r2SCAN on r2SCAN+rVV10 geometries gives a surface Si atom (bonded to 3 Si, and to Mg of the adsorbate; level with the adsorbate-free surface's top heavy atom; one of 2 alike) beside intact adsorbed MgCp2 on unpassivated silicon (100) in the p(2×2) tilted-dimer structure (coverage 0.85 per nm²) (remark: partly dissociated, with a bond stretched by over 18%) a Bader charge on Si in the ground state of -0.21 e and a q<sub>Bader</sub>(Si) with the core hole (hole charge included) of -1.30 e.
r2SCAN on r2SCAN+rVV10 geometries gives a surface Si atom (bonded to 3 O, and to O of the adsorbate; 1.9 Å below the adsorbate-free surface's top heavy atom) beside reacted COF2 (turned into CHF2O2 (with OH from the slab, on Si)) on α-cristobalite SiO2(101) with 4.9 single silanols per nm² (coverage 0.61 per nm²) (remark: other products may be lower) a Bader charge on Si in the ground state of 3.23 e and a q<sub>Bader</sub>(Si) with the core hole (hole charge included) of 3.51 e.